Computed values

I4/m Hf5Te4(110) on I41/a SrMoO4(001) by r²SCAN+rVV10 with HSE06 band edges (remark: this method failed a lab check: a barrier's change between two metals on one substrate) => n-type Schottky barrier 0.55 eV, p-type Schottky barrier 4.63 eV
NiGa on AlAs(001) by r²SCAN with HSE06 band edges (remark: this method failed a lab check: a barrier's change between two contacts on one III–V crystal; this method failed a lab check: a barrier's change between two nitrides or other such compounds on Si or Ge) => n-type Schottky barrier 0.94 eV, p-type Schottky barrier 1.05 eV
cubic Pd$_3$Sn(110) contact to tetragonal ZnSnAs$_2$(110) by r²SCAN+rVV10 with HSE06 band edges (remark: this method failed a lab check: a barrier's change between two metals on one substrate) => n-type Schottky barrier 0.35 eV, p-type Schottky barrier 0.29 eV
hexagonal TaSi$_2$(0001) contact to trigonal CaMg$_2$Sb$_2$(0001) by r²SCAN+rVV10 with HSE06 band edges (remark: this method failed a lab check: a barrier's change between two metals on one substrate) => n-type Schottky barrier 0.56 eV, p-type Schottky barrier 0.61 eV